Computed values

Q: What does rev-vdW-DF2 give for the reaction CH2CCHC* → CH2CCC* + H* on Ni/Si-terminated NiSi(111) (remark: this method missed its lab check)?
A: The activation energy (Ea) relative to the adsorbed reactant state is 1.50 eV.

Task: estimate the optB88-vdW//rev-vdW-DF2 result for the reaction TiHF* → TiF* + H* on N/Ti-terminated TiN(100) (remark: the same calculation in rev-vdW-DF2 missed its lab check).
Answer: activation energy (Ea) relative to the adsorbed reactant state 1.68 eV

Task: estimate the RPBE//rev-vdW-DF2 result for the reaction Al(N(CH3)2)2(EtCp)* → Al(N(CH3)2)2* + (EtCp)* on Al/Ir-terminated IrAl(110).
Answer: activation energy (Ea) relative to the adsorbed reactant state 0.60 eV and transition-state energy relative to the gas-phase reactant -0.40 eV

Task: estimate the rev-vdW-DF2 result for the elementary step CHC* + * → C2* + H* on Al₃Ta(110) with Al termination (remark: this method missed its lab check).
Answer: activation energy (Ea) relative to the adsorbed reactant state 0.96 eV

Task: estimate the rev-vdW-DF2 result for the reaction Co(tmeda)* → Co* + tmeda* on Si-terminated CoSi2(111) precovered with 16.1 Si per nm² (1.12 nm² cell, tmeda: tetramethylethylenediamine) (remark: this method missed its lab check on clean surfaces' barriers).
Answer: activation energy (Ea) relative to the adsorbed reactant state 1.13 eV, Ea of the reverse step, with the products adsorbed apart as the reference 0.49 eV and change in transition-state energy from the clean surface, with both energies relative to the gas 1.18 eV

Q: What does RPBE//rev-vdW-DF2 give for the reaction AlHF* → AlF* + H* on W(110)?
A: The activation energy (Ea) relative to the adsorbed reactant state is 0.07 eV.

Q: What does optB88-vdW//rev-vdW-DF2 give for the decomposition of surface-bound MoO₂I₂ to surface-bound MoOI₂ and oxygen adatom on Mo(111) (remark: the same calculation in rev-vdW-DF2 missed its lab check; a bond is so stretched that an adsorbate may be little more than its pieces; it probably has a faster way to split)?
A: The activation energy (Ea) relative to the adsorbed reactant state is 0.64 eV.

Task: estimate the RPBE//rev-vdW-DF2 result for the decomposition of surface-bound CHOH to surface-bound COH and hydrogen adatom on Ru(0001) (remark: the saddle is mainly another motion than the bond's breaking).
Answer: activation energy (Ea) relative to the adsorbed reactant state 0.20 eV